Simulation summary

Task: estimate the r²SCAN result for the Mg-Mg pair (Mg(Zr)–Mg(Zr)) in monoclinic zirconium oxide (P21/c, No. 14) (q = -2).
Answer: Bader charge on a single O atom at 3.1 Å from the defect centre, the lower of 2 distinct values there -1.37 e, partial charge q from Bader analysis of one O atom 3.1 Å away from the defect center, the higher in signed value of 2 types there -0.77 e, Bader effective charge of an individual O atom at a distance of 3.2 Å from the defect center -1.33 e, Bader effective charge of an individual O atom at a distance of 3.8 Å from the defect center -1.39 e, Bader effective charge of an individual O atom at a distance of 3.9 Å from the defect center -1.38 e and Bader effective charge of an individual Zr atom at a distance of 4.0 Å from the defect center 2.65 e

Q: What does r2SCAN on r2SCAN+rVV10 geometries give for an O atom (in C3H7O2V; bonded to V) of the adsorbed product of the step O-H* + O-VO(OiPr)2* → (O)2VO(OiPr)* + iPrOH (earlier: VO(OiPr)3 binds at O-H and loses OiPr as iPrOH) on amorphous SiO2 with 4.1 OH per nm² (coverage 0.69 per nm²) (remark: one small patch, and a learned potential made the glass; the surface is metastable, as it has a lower form; the product may have lower forms)?
A: The atoms-in-molecules (AIM) charge on O in the ground state is -0.72 e, the Bader charge of O with the core hole (hole charge included) is -0.46 e and the Bader electron gain ΔN of the adsorbate in response to core ionization (overestimates the transferred charge) is 0.40.

Q: What does r2SCAN on r2SCAN+rVV10 geometries give for a surface O atom (bonded to H and 2 Al, and to Al of the adsorbate; donating 2 H bonds to O; level with the adsorbate-free surface's top heavy atom; one of 2 alike) beside the adsorbed product of the step O-AlMeCl* + O3 → O-AlCl(OOOMe)* (earlier: AlMe2Cl monomer binds at O-H and loses Me as CH4) on hydroxylated (0001) surface of α-Al2O3 with a bridging OH density of 15.3 nm⁻² (surface coverage 0.73 nm⁻²) (remark: the product may have lower forms)?
A: The atoms-in-molecules (AIM) charge on O in the ground state is -1.52 e, the Bader charge of O with the core hole (hole charge included) is -0.95 e and the CLS_max − CLS_min for O 1s over like atoms (initial state) is 0.16 eV.

Q: What does r2SCAN on r2SCAN+rVV10 geometries give for a surface O atom (bonded to 2 Hf, and to S of the adsorbate; 0.9 Å below the adsorbate-free surface's top heavy atom) beside adsorbed atomic S on hydroxylated monoclinic HfO2(-111), with 2.3 terminal OH and 2.3 bridging OH per nm² (coverage 0.76 per nm²) (remark: a bond of the surface opens)?
A: The atoms-in-molecules (AIM) charge on O in the ground state is -1.20 e and the Bader charge of O with the core hole (hole charge included) is -0.75 e.